Computed values

compound, method, VBO (film − the substrate) [eV], CBO (film − the substrate) [eV], expt.
trigonal CaCd2As2 (0001)/tetragonal AgTcO4 (001) heterointerface, r2SCAN+rVV10 with HSE06 band edges, 2.26, 0.645, -
rhombohedral Ga2O3 (01-12)/cubic HfO2 (110) heterointerface, r2SCAN+rVV10 with HSE06 band edges, -0.704, -1.50, "the interface of Ga2O3 with HfO2: valence band offset 0.5 eV (HfO2's edge is the higher, Ga2O3 is beta phase); the interface of HfO2 with Ga2O3 (β): conduction band offset 1.3 eV (HfO2's edge is the higher, 298 K, 40 nm HfO2 film on Ga2O3, assuming HfO2 tunnelling mass 0.11, Fowler-Nordheim tunnelling)"
"P-4m2 AlInP2(100) [zincblende (110)] on Pm-3m SrZrO3(100), fit 3", r2SCAN+rVV10 with HSE06 band edges, 2.00, -0.666, -
"cubic Xe (100)/orthorhombic Ba3P4 (010) heterointerface, fit 3", r2SCAN+rVV10 with HSE06 band edges, -4.83, 1.07, -